First-principles data

PBE run on NaYF4 (R-3m), +1% uniaxial strain along [0001] finished: mean strain normal to the load axis = -0.138 %
HSE06@PBE run on WSSe, freestanding sheet, +1.6% biaxial strain in its plane (remark: doubtful) finished: ionization energy = 5.23 eV
HSE06@PBE run on NaAgB2Se4 (I422) finished: theoretical electronic band gap = 1.59 eV
PBEsol run on LaNiZn2 (Cmmm), +1.2% uniaxial strain along [010] (remark: doubtful) finished: strain energy per atom = 0.575 meV/atom
WC run on InAlAsSb (Pm) finished: ΔHf = -0.19 eV atom⁻¹
PBEsol run on TiNiGeSi (Pm), +1.6% biaxial strain in the (001) plane, other dimensions held finished: nearest-neighbor distance averaged over all atoms = 2.436 Å, minimum first-shell distance around Ti = 2.591 Å, maximum distance from Ti to its first-shell neighbors = 3.310 Å
PBE+D3(BJ) run on AlB5N3P3 (Cm), -1.6% biaxial strain in the (001) plane finished: cell parameter a = 12.60 Å, b = 2.881 Å, c-axis length = 9.033 Å, calculated density = 2.584 g/cm3, nearest-neighbor distance averaged over all atoms = 1.606 Å, minimum first-shell distance around B = 1.396 Å
PBE run on ordered Zr0.25Ti0.75Si (Pm) finished: V/N = 15.7 A^3/atom
PBE run on Sn2GeSi3N8 (Pm), -1.2% uniaxial strain along [001] finished: maximum distance from Sn to its first-shell neighbors = 2.086 Å, mean strain normal to the load axis = 0.341 %
PBE run on B2 W0.5Mo0.5, +1.5% biaxial strain in the (001) plane finished: V/N = 16.2 A^3/atom
PBEsol run on SrCeO3 (P3m1) finished: V/N = 15.0 A^3/atom
WC run on Rb2Co3S4 (Fmmm) (remark: doubtful) finished: conduction-band effective mass = 3.00 mₑ